Simulation summary

Ta<sub>4</sub>Ni<sub>3</sub> [P6/mmm, #191]
functional: r²SCAN
rms Fermi velocity: 3.53 10⁵ m/s
ω<sub>p</sub> (E ∥ a): 3.65 eV
Drude plasma frequency for E ∥ b: 3.65 eV
plasma frequency for light polarized along c: 5.78 eV

Ti<sub>4</sub>Al<sub>3</sub> [P6/mmm, #191]
functional: r²SCAN
rms Fermi velocity: 3.98 10⁵ m/s
ω<sub>p</sub> (E ∥ a): 3.01 eV
Drude plasma frequency for E ∥ b: 3.01 eV
plasma frequency for light polarized along c: 4.42 eV

HfGaGe [Cmcm, #63]
functional: r²SCAN
rms Fermi velocity: 7.19 10⁵ m/s
ω<sub>p</sub> (E ∥ a): 5.60 eV
Drude plasma frequency for E ∥ b: 4.12 eV
plasma frequency for light polarized along c: 5.71 eV

HfCo<sub>3</sub>Al<sub>2</sub> [P-3m1, #164]
functional: r²SCAN
rms Fermi velocity: 4.20 10⁵ m/s
ω<sub>p</sub> (E ∥ a): 3.16 eV
Drude plasma frequency for E ∥ b: 3.16 eV
plasma frequency for light polarized along c: 2.85 eV